{"formula": "Zr2Ga", "sg": "P63/mmc", "case": "neutral Zr interstitial, 36-atom cell, Ga-rich", "xc": "TM", "remark": "doubtful: it includes the strain energy of another functional's geometry", "formation energy E_f [eV]": 5.16}
{"formula": "Sc6As3SeS2", "sg": "C2/m", "case": "neutral Sc vacancy (next to 3 As, 2 S and 1 Se), 36-atom supercell, elemental reference states", "xc": "HSE06 hybrid DFT", "remark": "doubtful: it includes the strain energy of another functional's geometry", "formation energy E_f [eV]": 2.04}
{"formula": "MgO", "sg": "Ibam", "case": "neutral O vacancy (site 1 of 3), Mg-rich limit, 48-atom supercell", "xc": "LAK", "remark": "doubtful: it includes the strain energy of another functional's geometry", "formation energy E_f [eV]": 1.13}
{"formula": "SrRhCoO6", "sg": "P312", "case": "neutral Co interstitial, 27-atom cell, from the pure elements", "xc": "TM", "remark": "doubtful: it includes the strain energy of another functional's geometry", "formation energy E_f [eV]": -4.03}
{"formula": "PtHfSe2Te2", "case": "neutral Pt-on-Hf antisite defect in a sheet, 36-atom supercell, elemental reference states", "xc": "HSE06 hybrid DFT", "remark": "doubtful: it includes the strain energy of another functional's geometry", "formation energy E_f [eV]": 2.30}
{"formula": "Au2K3RbSb2", "sg": "Pm", "case": "neutral Au vacancy, 32-atom supercell, elemental reference states", "xc": "SCAN+rVV10", "remark": "doubtful: it includes the strain energy of another functional's geometry", "formation energy E_f [eV]": 1.41}
{"formula": "ordered HfGa0.5Al1.5", "sg": "R-3m", "case": "neutral Hf-on-Ga antisite defect, 24-atom supercell, elemental reference states", "xc": "DFT (PBEsol)", "formation energy E_f [eV]": 1.86}
{"formula": "Al6Cu2AgNi", "sg": "Cm", "case": "neutral Al vacancy (site 5 of 6), 30-atom supercell, elemental reference states", "xc": "PET-OMat-S (machine-learned potential)", "formation energy E_f [eV]": 0.85}
{"formula": "RhLa2CaBa", "sg": "P4/mmm", "case": "neutral O interstitial, 30-atom supercell, elemental reference states", "xc": "SevenNet-l3i5 (machine-learned potential)", "formation energy E_f [eV]": -5.20}
{"formula": "Ta2ScLuO8", "sg": "P2", "case": "neutral O vacancy (next to 1 Lu, 1 Sc and 1 Ta), 24-atom supercell, elemental reference states", "xc": "DFT (PBEsol)", "formation energy E_f [eV]": 6.89}
{"formula": "K5AuO2Te", "sg": "P4/mmm", "case": "neutral Te-on-Au antisite, 36-atom cell, from the pure elements", "xc": "optB86b-vdW", "remark": "doubtful: it includes the strain energy of another functional's geometry", "formation energy E_f [eV]": -0.04}
{"formula": "Zn3Mo", "sg": "Pm-3m", "case": "neutral C interstitial, Zn-rich limit, 32-atom supercell", "xc": "r2SCAN meta-GGA", "formation energy E_f [eV]": 1.61}
{"formula": "ZnCd5Mg2S8", "sg": "Cm", "case": "neutral Zn-on-Cd antisite defect (site 1 of 5), 32-atom supercell, elemental reference states", "xc": "WC", "remark": "doubtful: it includes the strain energy of another functional's geometry", "formation energy E_f [eV]": -0.18}
{"formula": "Sc2HfS4", "sg": "Cmmm", "case": "neutral Sc vacancy, 28-atom cell, from the pure elements", "xc": "vdW-DF-C09", "remark": "doubtful: it includes the strain energy of another functional's geometry", "formation energy E_f [eV]": 2.69}
{"formula": "TaIrRh", "sg": "P63/mmc", "case": "neutral Ir vacancy, 36-atom cell, from the pure elements", "xc": "DFT (PBEsol)", "formation energy E_f [eV]": 2.65}
{"formula": "NbMo3S4Se4", "sg": "Pmm2", "case": "neutral Se-on-Mo antisite (site 1 of 3), 24-atom cell, from the pure elements", "xc": "r2SCAN+D3(BJ)", "formation energy E_f [eV]": 5.69}
{"formula": "Ta2MoCo8Ni", "sg": "P3m1", "case": "neutral Co vacancy (next to 12 Co, 3 Mo and 1 Ta), 36-atom cell, from the pure elements", "xc": "PET-OMat-S (machine-learned potential)", "formation energy E_f [eV]": 1.99}
{"formula": "Pd3MgP", "sg": "P-1", "case": "neutral P-on-Pd antisite defect (site 1 of 3), 30-atom supercell, elemental reference states", "xc": "optB88-vdW", "remark": "doubtful: it includes the strain energy of another functional's geometry", "formation energy E_f [eV]": 1.40}
{"formula": "La3P2S", "sg": "P-3m1", "case": "neutral La vacancy (next to 3 P and 3 S), 54-atom cell, from the pure elements", "xc": "DFT (PBEsol)", "remark": "doubtful", "formation energy E_f [eV]": 4.65}
{"formula": "CaFe2Si2", "sg": "I4/mmm", "case": "neutral Si vacancy, 25-atom cell, from the pure elements", "xc": "r2SCAN+rVV10", "remark": "doubtful: it includes the strain energy of another functional's geometry", "formation energy E_f [eV]": 2.42}
{"formula": "GaIr3Y2", "sg": "R-3m", "case": "neutral Y-on-Ga antisite defect, 48-atom supercell, elemental reference states", "xc": "DFT (PBEsol)", "formation energy E_f [eV]": 1.68}
{"formula": "ordered Sn0.0625Ge0.375Si0.5625", "sg": "Pm", "case": "neutral Li interstitial, 32-atom supercell, elemental reference states", "xc": "DFT (PBEsol)", "formation energy E_f [eV]": -0.04}
{"formula": "Bi4RhLa2", "sg": "P-4m2", "case": "neutral La self-interstitial, 28-atom supercell, elemental reference states", "xc": "BEEF-vdW", "remark": "doubtful: it includes the strain energy of another functional's geometry", "formation energy E_f [eV]": -0.39}
{"formula": "PtSiSb", "sg": "Pbca", "case": "neutral Sb-on-Pt antisite defect, 24-atom supercell, elemental reference states", "xc": "r2SCAN+D3(BJ)+SOC", "remark": "doubtful: it includes the strain energy of another functional's geometry", "formation energy E_f [eV]": 4.16}